monoclinic hafnia, substitutional As on the Hf site, total magnetization (μB): 1 for q = 0, 0 for q = -1
functional: DD-r2SCAN
remark: one charge is never the lowest (negative U); such values missed their lab check
vertical optical emission energy, conduction band to defect, charge 0 before capture: 2.96 eV
Franck-Condon photoionization energy for electron release from charge -1: 5.32 eV